Simulation summary

Formula; Symmetry; Case; Method; Remark; Result; measured
monoclinic HAlSO5; C2/c, monoclinic; Ge_Al, 1 in every 4 substituted; DD-RSH-CAM; doubtful; theoretical widest gap near the Fermi level 3.962 eV; -
orthorhombic CuIrGeS4; Imma, orthorhombic; Al_Ge, 1 in every 4 substituted; HSE; -; "theoretical widest gap near the Fermi level 1.393 eV; theoretical gap between filled and empty levels 0.000 eV"; -
orthorhombic ordered In0.6Al0.4P0.4As0.6; Imm2, orthorhombic; neutral Va_As (next to 2 Al and 2 In), simulation box of 30 atoms; HSE; -; "theoretical widest gap near the Fermi level 0.960 eV; theoretical gap between filled and empty levels 0.000 eV"; -
chalcopyrite ZnSnAs2; I-42d; Ni substituting for Zn, 1 in 8; PBE0-1/3; doubtful: a hybrid seldom loses a moment, so this one has probably kept a false state from its start; "theoretical widest gap near the Fermi level 0.274 eV; theoretical gap between filled and empty levels 0.000 eV; net spin moment of the cell 0.000 μB; largest spin moment on one atom 0.003 μB"; undoped ZnSnAs2 (I-42d): band gap = 0.7 eV
monoclinic ordered In0.6Ga0.4P0.6Sb0.4; Cm, monoclinic; Al_Ga (next to 2 P and 2 Sb), 1 in every 6 substituted; HSE; -; "theoretical widest gap near the Fermi level 0.724 eV; theoretical gap between filled and empty levels 0.724 eV"; -
trigonal Rb2KRhCl6; P-3m1, trigonal; -; r²SCAN; -; "theoretical widest gap near the Fermi level 2.179 eV; theoretical gap between filled and empty levels 2.179 eV"; -
orthorhombic Al4CO4; Cmc21, orthorhombic; P_Al (site 1 of 3), with 6.25% phosphorus; GGA-PBEsol; doubtful; theoretical widest gap near the Fermi level 1.680 eV; -
rhombohedral ordered Ga0.5Al0.5N; R3m, rhombohedral; C_N (next to 1 Al and 3 Ga), 1 in every 16 substituted; r²SCAN; -; "theoretical widest gap near the Fermi level 2.489 eV; theoretical gap between filled and empty levels 0.000 eV"; -